bare NiAl(110) surface, Al atom (bonded to H and N, and to 2 Ni of the surface) of intact adsorbed AlH3(NMe3), at a coverage of 1.08/nm² by PBEsol ΔSCF on r2SCAN+rVV10 geometries (remark: its lab check passed, but had no case like this; its calibration, in a metal, may not carry over) → Al 2p3/2 binding energy (referenced to the Fermi level, calibrated to one measured line) 73.17 eV
Gd-doped polar orthorhombic HfO2 (Pca2₁) with Gd on 6.25% of cation sites and charge-compensating vacancies on 1.56% of O sites, film orientation (111), +2% biaxial strain, Hf30Gd2O63 simulation cell, one quasi-random structure by DFT (PBEsol) (remark: not checked against measurements) → lattice parameter a 5.288 angstrom, b 5.080 angstrom, lattice constant c 5.107 angstrom
oxygen incorporated at one Si lattice site 2.5 Å beneath the Si-terminated (112) surface of MoSi2 (tetragonal) by r2SCAN+rVV10 on rescaled rev-vdW-DF2 geometries (remark: the same calculation in rev-vdW-DF2 missed its lab check on pure metals; metastable, as a structure with a displaced host atom lies over 1 eV lower) → substitution energy of O for Si (O referenced to gas-phase H2O minus H2, Si to solid Si) 3.30 eV, impurity segregation energy, E(this site) − E(same site type 4.4 Å deep) -0.31 eV
hydroxylated α-cristobalite SiO2(101) (4.9 OH/nm², single silanols), etch step (*O)3Si(CF3) + HF(g) + H2O(g) → (*O)2SiF(CF3) + *OH + H2O(g) (HF breaking the Si-O back bond, with H2O as the proton's relay), in-plane cell area of 1.63 nm² by HSE06-D3(BJ)//r2SCAN+rVV10 with a CCSD(T) cluster correction (remark: r2SCAN+rVV10 missed its lab check on barriers; a better way to the gas may need less; a lower path may exist; the saddle may be that of another motion) → effective barrier (largest energy rise from an earlier to a later state along the pathway, including desorption) 2.18 eV
diffusion of the Si vacancy in bulk CoSi2 by r2SCAN+rVV10 (remark: the same calculation in r2SCAN missed its lab check) → migration energy 1.93 eV
P42/nmc HfO2 containing 12.5 cation% Al, 6.25 cation% Ti and compensating vacancies on 3.12% of O sites, fully relaxed, single Hf26Al4Ti2O62 SQS by r2SCAN+rVV10 (remark: not checked against measurements; the tetragonal cell is distorted, and is tetragonal only on average) → polycrystalline bulk modulus in the Hill approximation 187 GPa, GH 74 GPa
gas-phase dissociative ionization e⁻ + GaH2(OiPr) → GaH(OiPr) + H⁺ + 2 e⁻ by PBE0-D3(BJ)//ωB97X-D3(BJ) (remark: not checked against measurements) → thermodynamic energy threshold E_thr at 0 K 16.85 eV
a-HfO2 functionalized with OH at 6.7 groups/nm², Cl atom (no bond to the surface; accepting 4 H bonds from O) of reacted Si2Cl6 (split into Cl5Si2 (on O) and Cl (with no bond to the surface)), at a coverage of 0.84/nm² by r2SCAN on r2SCAN+rVV10 geometries (remark: one small patch, and a learned potential made the glass; other products may be lower) → Q_Bader of Cl (ground state) -0.76 e, q_Bader(Cl) with the core hole (hole charge included) 0.03 e, core-hole-induced increase in the adsorbate's Bader electron count (overestimates CT) 0.18
anatase TiO2 with 2 Si for Ti in 8 formula units, one quasi-random cell, stress-free, space group C2/m, the ideal anatase cell's axes a ≤ b, single domain at 0 K and fixed strain by r2SCAN+rVV10 with PBEsol's Born charges and ε∞ (remark: this method missed its lab check) → effective k value along b over ±1 MV/cm 32.9, b-axis polarization induced by an electric field of 1 MV/cm 2.83 μC/cm², stored energy density U under an electric field of 1 MV/cm along b 1.41 J/cm³
amorphous multicomponent oxide with In, Ga and Zn cations in a mole ratio of 1:1:4, O atom (neighbours Ga at 1.85 Å (which has 4 O), Zn at 1.99 Å (4 O), Zn at 2.06 Å (4 O), Zn at 2.40 Å (4 O); 2.82 Å from the defect) at an O vacancy (charge 0; the missing O was bonded to 2 Ga and 1 Zn; nearest metals Ga at 1.4 Å, Ga at 1.6 Å, Zn at 1.7 Å, Ga at 3.1 Å and Ga at 3.5 Å), broadening = 1 eV, energy calibrated to expt. ZnO peak by LAK with a full core hole on r2SCAN geometries (remark: such values missed their lab check; a learned potential made the glass) → leading-edge position of the O K-edge XAS at σ_abs = 0.25 Mb 531.96 eV, O K-edge XAS centroid (528–548 eV) 538.25 eV, O K-edge XANES peak energy (peak 1 of 4) 534.4 eV, hν at the 2nd of 4 O K-edge absorption maxima 537.4 eV, energy of the 3rd of 4 peaks in the O K-edge XAS spectrum 541.1 eV, O K-edge XAS peak position (4th of 4 peaks) 543.4 eV
Mo [Im-3m], free-standing (111) nanofilm (thickness 0.46 nm), d = 5 ML, current parallel to [1-21], T = 300 K by r2SCAN meta-GGA (remark: not checked against measurements; very sensitive to the Fermi level) → ballistic conductance divided by width (Gb/W) 1.52 G₀/nm, specific ballistic conductance Gb/A 0.259 ×10¹⁵ S/m², (G_bal/A)/(G_bal/A)_bulk 0.217, relative conductivity σ/σ_bulk (constant-τ approximation, same τ for both) 0.0654
bond scission of adsorbed SiH3SiH2SiH2 that gives SiH3SiH2* and SiH2* on the Si-terminated (10-12) surface of TaSi2 by rev-vdW-DF2 → Si–Si separation in the transition state of the bond undergoing scission 2.72 angstrom, absolute value of the transition-state imaginary frequency, frozen slab 157 cm⁻¹, net adsorbate charge at the transition state from Bader analysis -0.84 e, zero-point vibrational energy correction to the forward reaction barrier -0.05 eV
monoclinic ZrO2 [P21/c], osmium at the zirconium position (OsZr), net magnetization 1 μB (q = -1), 0 μB (q = -2) by DD-r2SCAN + one-dimensional multiphonon theory with HSE06 coupling (remark: the carrier changes its orbital on the way; such values missed their lab check badly, and real capture can be far faster) → direct MPE electron capture cross section at 300 K (initial charge -1) 1.4e-16 cm²
Si(100)-(2×1), with one H on each dimer atom, etch step (*Si)2(*SiH)CH + HCl(g) → (*Si)2CH2 + *SiHCl (HCl breaking the C-Si dimer bond; C in place of the reacting Si atom), 1.18 nm² cell by RPBE//r2SCAN+rVV10 (remark: r2SCAN+rVV10 missed its lab check on barriers) → Ea (from the adsorbed state) 1.76 eV, transition-state energy minus the sum of the isolated reactant energies 1.86 eV, reverse barrier 3.19 eV, overall activation energy (maximum energy increase from any state to any subsequent state) 1.86 eV
zinc-blende GaAs [F-43m], Hf on Ga's site, net spin 0 μB at charge +1 and 1 μB at charge 0 by HISS (remark: such barriers missed their lab check, and real ones can be far lower) → Eb,n (classical, CC diagram, q = +1 before capture) 0.13 eV, Marcus electron-capture barrier, q = +1 0.12 eV
gaseous SbMe2(iPr), name: isopropyldimethylantimony by PBE0-D3(BJ)//ωB97X-D3(BJ) (remark: not checked against measurements) → vertical IP 8.04 eV, adiabatic ionization energy (AIE) 7.55 eV